Computed values

bare Ru(0001), reaction Ru(tmm)(CO)3 → Ru(tmm)(CO)2* + CO* (Ru(tmm)(CO)3 = tricarbonyl(trimethylenemethane)ruthenium) at a full inhibitor layer of butyl(dimethylamino)dimethylsilane (bound by SiMe2(nBu)(NMe2) → SiC8H20N* + ½ H2; 1.9 per nm²), less one molecule per cell,, 1.57 nm² cell
functional: r2SCAN+rVV10
Bader charge on the reacting C atom in the transition state: 0.67 e